{"compound": "SrBi2F8", "space_group": "C2/m", "method": "HSE06", "calculated Eg^dir [eV]": 5.94}
{"compound": "tetragonal LaVO4", "method": "HSE06", "calculated Eg^dir [eV]": 4.61}
{"compound": "Na2Ga3H11", "space_group": "Pm", "method": "HSE06", "calculated Eg^dir [eV]": 5.91}
{"compound": "cubic S3 Sb2", "space_group": "I-43d, #220", "method": "HSE06", "calculated Eg^dir [eV]": 2.67, "lab value": "S3 Sb2 (Pnma): smallest direct gap 1.72 eV (single crystal, direct, optical absorption)"}
{"compound": "Na2CuBi", "space_group": "Cmcm", "method": "HSE06", "calculated Eg^dir [eV]": 1.06}
{"compound": "orthorhombic Ga1 I7 Mo1 Rb1", "space_group": "Cmc21, #36", "method": "r2SCAN+rVV10", "calculated Eg^dir [eV]": 1.88}
{"compound": "Sr2CdBi2", "space_group": "Cmc21", "method": "HSE06", "calculated Eg^dir [eV]": 0.46}
{"compound": "trigonal Ba3 Hf2 O9 Zr1", "space_group": "P-3m1, #164", "method": "HSE06", "calculated Eg^dir [eV]": 5.21, "calculated electronic band gap Eg with SOC included [eV]": 4.95, "ρ [g/cm3]": 7.61, "energy relative to competing phases [meV atom⁻¹]": 0}
{"compound": "NaYBe2F8", "space_group": "I-4m2", "method": "HSE06", "calculated Eg^dir [eV]": 10.39, "ρ [g/cm3]": 3.33, "energy relative to competing phases [meV atom⁻¹]": -18}
{"compound": "hexagonal Ag1 As2 K5", "space_group": "P63/mmc, #194", "method": "r2SCAN+rVV10", "calculated Eg^dir [eV]": 0.76}
{"compound": "orthorhombic Cr1 Na1 O4 V1", "space_group": "Imma, #74", "method": "r²SCAN", "calculated Eg^dir [eV]": 0.46}
{"compound": "Ba2MnTcO6", "space_group": "P-6m2", "method": "r2SCAN+U", "calculated Eg^dir [eV]": 1.72}
{"compound": "triclinic Hf1 In1 O6 Ta1", "space_group": "P-1, #2", "method": "r2SCANh", "calculated Eg^dir [eV]": 4.82, "calculated electronic band gap Eg with SOC included [eV]": 4.81, "ρ [g/cm3]": 9.18, "energy relative to competing phases [meV atom⁻¹]": 51}
{"compound": "tetragonal Ba1 F4 Pd1", "space_group": "P42/mmc, #131", "method": "HSE06", "calculated Eg^dir [eV]": 2.85}
{"compound": "tetragonal Al1 O9 P3", "space_group": "P43212, #96", "system": "without spin polarization", "method": "r2SCAN+rVV10", "calculated Eg^dir [eV]": 6.65}
{"compound": "PbFe2F6", "space_group": "C2/c", "method": "PBE+U", "calculated Eg^dir [eV]": 3.00}